DFT results

pristine Ru(0001) compared with an amorphous Si3N4 surface carrying 4.3 NH2 and 4.3 NH groups per nm², initial uptake of bis(ethylcyclopentadienyl)ruthenium after the inhibitor 1,2,4-triazole (100 Pa; a layer with a one-molecule gap in each cell wherever it stays), under 10 Pa of precursor; transition-state theory on rev-vdW-DF2//r2SCAN+rVV10 (no better than guessing on published processes) (remark: this method missed its lab check on sticking probabilities; first steps on ideal surfaces, not a film's selectivity; one patch of a glass that a learned potential made; the slab has a lower form; this approach missed its lab check on selectivity; uptake on Ru(0001) may be too high; uptake on Si3N4 is rough); log10 of the uptake rate ratio of Ru(0001) to Si3N4 at 150 °C: 24.2; log10 of the uptake rate ratio of Ru(0001) to Si3N4 at 250 °C: 19.9; log10 of the uptake rate ratio of Ru(0001) to Si3N4 at 350 °C: 16.8